Calculated properties

* CoH(PF3)4 + OH → Co(PF3)4 + H2O (abstraction, gas phase): ωB97X-D3(BJ) reaction entropy at 298 K and 1 bar 27.6 J/(mol K), zero-point contribution to the reaction enthalpy 9.4 kJ/mol
* the gas-phase ligand exchange SnCl4 + SiF4 → SnCl3F + SiClF3: ωB97X-D3(BJ) reaction entropy at 298 K and 1 bar 25.8 J/(mol K), zero-point contribution to the reaction enthalpy -1.4 kJ/mol
* exchange reaction PtCl2(CO)2(g) + GeH4(g) → PtHCl(CO)2(g) + GeH3Cl(g): ωB97X-D3(BJ) reaction entropy at 298 K and 1 bar 28.2 J/(mol K), zero-point contribution to the reaction enthalpy 3.7 kJ/mol
* gas-phase protolytic ligand exchange between TaI5 and (CH3)2NNH2 forming Ta(CH3N(CH3)NH)I4 and HI: ωB97X-D3(BJ) reaction entropy at 298 K and 1 bar -24.5 J/(mol K), zero-point contribution to the reaction enthalpy -13.2 kJ/mol
* gas-phase proton-transfer reaction AlCl2F + HF → AlClF2 + HCl: ωB97X-D3(BJ) reaction entropy at 298 K and 1 bar 1.5 J/(mol K), zero-point contribution to the reaction enthalpy -4.1 kJ/mol
* gas-phase ligand exchange MoOF4 + (CH3)2NNH2 → MoO(CH3N(CH3)NH)F3 + HF: ωB97X-D3(BJ) reaction entropy at 298 K and 1 bar -36.7 J/(mol K), zero-point contribution to the reaction enthalpy -4.6 kJ/mol
* the gas-phase oxidative addition RhCl3 + H2S → RhH(SH)Cl3: ωB97X-D3(BJ) (remark: a ground state's spin is unsure; a species has a lower, rearranged form) reaction entropy at 298 K and 1 bar -137.2 J/(mol K), zero-point contribution to the reaction enthalpy 6.9 kJ/mol
* gas-phase proton-transfer reaction Si(CH3)4 + HBr → SiBr(CH3)3 + CH4: ωB97X-D3(BJ) reaction entropy at 298 K and 1 bar 6.3 J/(mol K), zero-point contribution to the reaction enthalpy 8.9 kJ/mol
* the gas-phase protolysis TiCp(OH)Cl2 + H2O → TiCp(OH)2Cl + HCl: ωB97X-D3(BJ) reaction entropy at 298 K and 1 bar -3.7 J/(mol K), zero-point contribution to the reaction enthalpy -7.7 kJ/mol
* exchange reaction GaF3(g) + Ga(CH3)3(g) → Ga(CH3)F2(g) + Ga(CH3)2F(g): ωB97X-D3(BJ) reaction entropy at 298 K and 1 bar 20.6 J/(mol K), zero-point contribution to the reaction enthalpy 2.1 kJ/mol
* the gas-phase ligand exchange Ir(CH2CHCHCH2)Cp + Al(CH3)3 → Ir(CH2CHCHCH2)(CH3) + Al(CH3)2Cp: ωB97X-D3(BJ) reaction entropy at 298 K and 1 bar 24.1 J/(mol K), zero-point contribution to the reaction enthalpy -2.5 kJ/mol
* TiCl4 + GeH3 → TiCl3 + GeH3Cl (abstraction, gas phase): ωB97X-D3(BJ) reaction entropy at 298 K and 1 bar 17.2 J/(mol K), zero-point contribution to the reaction enthalpy 6.4 kJ/mol
* gas-phase proton-transfer reaction Mo(NH2)3Cl + NH3 → Mo(NH2)4 + HCl: ωB97X-D3(BJ) reaction entropy at 298 K and 1 bar -33.7 J/(mol K), zero-point contribution to the reaction enthalpy -4.9 kJ/mol
* the gas-phase reaction NiCl2(NCMe) → NiCl2 + MeCN, NCMe: acetonitrile: PBE0-D3(BJ) (remark: this method missed its lab check) reaction entropy at 298 K and 1 bar 111 J/(mol K)
* exchange reaction MoF5(g) + AlH(CH3)2(g) → MoHF4(g) + Al(CH3)2F(g): ωB97X-D3(BJ) reaction entropy at 298 K and 1 bar 0.1 J/(mol K), zero-point contribution to the reaction enthalpy 4.6 kJ/mol
* gas-phase proton-transfer reaction RhF5I + HI → RhF4I2 + HF: ωB97X-D3(BJ) (remark: spin-contaminated; a ground state's spin is unsure; a species has a lower, rearranged form) reaction entropy at 298 K and 1 bar 3.2 J/(mol K), zero-point contribution to the reaction enthalpy 3.5 kJ/mol